{"formula": "tetragonal Pt₆VZr", "sg": "P4/mmm", "case": "Va_V× defect, 32-atom supercell", "xc": "DFT-r2SCAN", "mean radial shift ⟨Δr⟩ of the defect's first neighbours (negative if inward) [angstrom]": 0.001, "maximum host-atom displacement [angstrom]": 0.036}
{"formula": "hexagonal Cr₆Ge₆Nb", "sg": "P6/mmm", "xc": "MACE-MPA-0 (machine-learned potential)", "formation enthalpy [eV atom⁻¹]": -0.08}